{"compound": "ThCo4P3", "space_group": "P4/mmm", "method": "PBE, from the elastic constants", "polycrystalline longitudinal sound velocity [km/s]": 5.53, "polycrystalline shear wave velocity v_s [km/s]": 2.81, "Debye temperature θ_D calculated from elastic constants [K]": 385}
{"compound": "L12 TaCo3", "space_group": "Pm-3m", "method": "PBEsol, from the elastic constants", "polycrystalline longitudinal sound velocity [km/s]": 6.11, "polycrystalline shear wave velocity v_s [km/s]": 3.46, "Debye temperature θ_D calculated from elastic constants [K]": 504}